## reaction HfHCpCl2* → HfCpCl2* + H* on Hf/N-terminated HfN(100)
rev-vdW-DF2 results
remark: this method puts whole depositions too far uphill
ΔE of reaction with adsorbates at infinite separation: 0.76 eV

## clean β2(2×4) reconstruction of InAs(001), reaction Sb(CH3)3(g) → Sb(CH3)2* + CH3* (dissociative adsorption) at the two atoms of one dimer (bare As and bare As), upper dimer, 2.96 nm² supercell
RPBE//r²SCAN+rVV10 results
remark: not checked against measurements
reaction energy relative to the separated reactants, product at the best site found: 0.42 eV

## Cl transfer to the surface (SiH2Cl2* → SiH2Cl* + Cl*) on the Si-terminated TaSi2(10-12) slab with a preadsorbed I layer of 6.5 atoms nm⁻², slab area 1.53 × 10⁻¹⁴ cm² per cell
optB88-vdW//rev-vdW-DF2 results
remark: not checked against measurements; the surface itself rearranges; an adsorbed state may be short-lived; it may split as it lands; the search may have missed a lower arrangement of the layer
ΔE of reaction with adsorbates at infinite separation: 1.43 eV

## Si3H8(ads) → SiH3SiH2SiH2(ads) + H(ads) on Si-terminated PtSi(011), axes b < a < c, at an Si precoverage of 15.8 nm⁻², slab area 1.58 × 10⁻¹⁴ cm² per cell
RPBE//rev-vdW-DF2 results
remark: not checked against measurements; the surface itself rearranges; the layer rearranges into a lower form than its reference; an adsorbed state may be short-lived; the search may have missed a lower arrangement of the layer
ΔE of reaction with adsorbates at infinite separation: -1.19 eV

## single-silanol-terminated (101) surface of α-cristobalite SiO2 with a hydroxyl density of 4.9 nm⁻², etch step (*CH2)SiF(CH3)2 + HF(g) + NH3(g) → *CH3 + NH3(g) + SiF2(CH3)2(g) (HF breaking the last Si-C back bond, with NH3 as the proton's relay), simulation box with 1.63 nm² in-plane area
HSE06-D3(BJ)//r²SCAN+rVV10 with a ωB97M-V cluster correction results
remark: not checked against measurements
ΔE (separated reactants → separated products): -1.08 eV
reaction energy before product desorption (relative to isolated reactants): -2.17 eV
ΔE_des for removal of both gas-phase products: 1.09 eV

## reaction SiH3Cl* → SiH2Cl* + H* on Si-terminated CoSi2(111) precovered with 2.7 Me-amd per nm², 1.49 nm² cell, Me-amd: N,N'-dimethylacetamidinate
rev-vdW-DF2 results
remark: not checked against measurements; the layer rearranges into a lower form than its reference; the layer has a lower arrangement that the search missed
ΔE of reaction with adsorbates at infinite separation: -1.18 eV

## non-crystalline HfSiO4, reaction Si-O + CH3OH → Si-OCH3 + H-O of one molecule with one Si-O bond, for one 1.6 Å Si–O bond chosen for its low-energy transition state, attacked Si coordinated by 4 O, leaving O by 2 Si, Si–O–Si angle 130°
r²SCAN+rVV10 results
remark: this method missed its lab check on reaction energies; a learned potential made the glass; the search is unsure in glasses with a metal; the molecule splits at another bond first; the attacked bond doesn't fully break
net reaction energy E_rxn (reference: molecule in vacuum and empty glass matrix, negative values favorable): -0.82 eV

## SiI3* dissociation to SiI2* + I* on the (100) face of Ni-terminated δ-Ni2Si, axes chosen so that b < a < c, carrying 13.4 Si per nm², slab area 1.05 × 10⁻¹⁴ cm² per cell
rev-vdW-DF2 results
remark: not checked against measurements; the surface itself rearranges
ΔE of reaction with adsorbates at infinite separation: -0.52 eV

## MgF2(110) surface, ligand transfer F* + HBr → Br* + HF, which hands Br to a top Mg atom (originally bonded to 5 F), periodic surface cell, 1.58 nm² in area
ωB97M-V//r²SCAN+rVV10 results
remark: not checked against measurements; the ligand ends on another atom
ΔE_rxn (separated reactants → separated products): 0.35 eV

## bixbyite Y2O3(111) ALD starting surface with 3.1 bridging hydroxyls (OH) per nm², reaction O-H* + Si2Cl6 → O-Si(SiCl3)Cl2* + HCl (first ligand exchange; SiCl3 = trichlorosilyl), slab model with a 1.94 nm² lateral cell
rev-vdW-DF2//r²SCAN+rVV10 results
remark: not checked against measurements; other bonds change too
ΔE_rxn from the separated reactants to the separated products: -1.75 eV
energy of the adsorbed products relative to the separated reactants, before desorption: -2.06 eV
E_des (product): 0.31 eV

## HCOOH* → HCO* + OH* on the Mo(110) surface with 2.3 (EtCp) nm⁻² preadsorbed, slab area 1.75 × 10⁻¹⁴ cm² per cell
rev-vdW-DF2 results
remark: not checked against measurements
ΔE of reaction with adsorbates at infinite separation: -1.29 eV

## decomposition of chemisorbed or physisorbed AlH3F to surface-bound AlH2F and H on Al/Ru-terminated RuAl(110)
optB88-vdW//rev-vdW-DF2 results
remark: this method puts whole depositions too far uphill
ΔE of reaction with adsorbates at infinite separation: -0.83 eV

## reaction Al(N(CH3)2)I2* → AlI2* + N(CH3)2* on Al/Cu-terminated η2-CuAl(001) (axes b < c < a)
r²SCAN+rVV10//rev-vdW-DF2 results
remark: this method puts whole depositions too far uphill
ΔE of reaction with adsorbates at infinite separation: 0.64 eV

## the reaction cyclo[CH2CH2CHCHCH]* → CpH* + H* on Si-terminated ZrSi2(021) (axes c < a < b)
optB88-vdW//rev-vdW-DF2 results
remark: not checked against measurements
ΔE of reaction with adsorbates at infinite separation: -0.07 eV

## the reaction H2* → 2 H* on Si-terminated tetragonal WSi2(112) precovered with 14.5 Si per nm², 1.24 nm² cell
optB88-vdW//rev-vdW-DF2 results
remark: not checked against measurements; the surface itself rearranges; the layer rearranges into a lower form than its reference; an adsorbed state may be short-lived; the search may have missed a lower arrangement of the layer
ΔE of reaction with adsorbates at infinite separation: -1.46 eV

## 2×1-reconstructed Si(001) with all other surface sites terminated by Cl, reaction I* + H* → HI(g) (recombinative desorption) at the two atoms of one dimer (Ge-I and Ge-H), simulation box cross-sectional area: 2.36 nm2
HSE06-D3(BJ)//r²SCAN+rVV10 results
remark: not checked against measurements
energy of the separated products relative to the initial state: 2.49 eV
reaction energy to the adsorbed products, before desorption: 1.59 eV
energy cost of releasing the product molecule from the surface into the gas phase: 0.89 eV

## CH3C(C)NH2(a) → CH3C(C)NH(a) + H(a) on the Pt(111) facet
optB88-vdW//rev-vdW-DF2 results
remark: not checked against measurements
ΔE of reaction with adsorbates at infinite separation: 0.62 eV

## CH3NCH2(a) → CH3NCH(a) + H(a) on the Ni(111) facet
rev-vdW-DF2 results
remark: not checked against measurements
ΔE of reaction with adsorbates at infinite separation: -0.47 eV

## reaction Ni(Cp)* → Ni(cyclo[CCHCHCHCH])* + H* on Al-terminated NiAl(100)
optB88-vdW//rev-vdW-DF2 results
remark: this method puts whole depositions too far uphill
ΔE of reaction with adsorbates at infinite separation: 0.02 eV

## the reaction AlH(CH3)2* → AlH(CH3)* + CH3* on Al/Cu-terminated θ-CuAl2(101)
optB88-vdW//rev-vdW-DF2 results
remark: this method puts whole depositions too far uphill
ΔE of reaction with adsorbates at infinite separation: 0.00 eV

## reaction C2H2* → CHC* + H* on Ru/Si-terminated CsCl-type RuSi(110) precovered with 14.4 Si per nm², slab area 0.97 × 10⁻¹⁴ cm² per cell
rev-vdW-DF2 results
remark: not checked against measurements; the surface itself rearranges; an adsorbed state may be short-lived
ΔE of reaction with adsorbates at infinite separation: 0.76 eV

## reaction Zr(CH3CH(CH2)CH3)I3* → ZrI3* + CH3CH(CH2)CH3* on Al-terminated D023-ZrAl3(110)
RPBE//rev-vdW-DF2 results
remark: this method puts whole depositions too far uphill
ΔE of reaction with adsorbates at infinite separation: -0.25 eV

## reaction RhO(cod)* → Rh(cod)* + O* on Rh(100), cod: 1,5-cyclooctadiene
optB88-vdW//rev-vdW-DF2 results
remark: this method puts whole depositions too far uphill
ΔE of reaction with adsorbates at infinite separation: -0.09 eV

## non-crystalline Ta3N5, reaction Ta-N + H2S → Ta-SH + H-N of one molecule with one Ta-N bond, at one 2.01 Å bond picked for a low transition state and as typical, with the attacked Ta bonded to 5 N, and the leaving N to 3 Ta at angles of 101° and 141° to the bond
PBE0-D3(BJ) on r²SCAN+rVV10 geometries results
remark: the same calculation in r2SCAN+rVV10 missed its lab check on reaction energies; a learned potential made the glass; other bonds change too; the search is unsure in glasses with a metal; the molecule falls apart with no barrier; the attacked bond doesn't fully break; includes a lasting rearrangement of the glass
net reaction energy E_rxn (reference: molecule in vacuum and empty glass matrix, negative values favorable): -0.46 eV